Task: estimate the r²SCAN+D3(BJ) result for Mg6Te5S (Pm) (remark: doubtful: it includes the strain energy of another functional's geometry).
Answer: energy relative to the composition-weighted average of MgS and MgTe in their R3m forms 26.97 meV atom⁻¹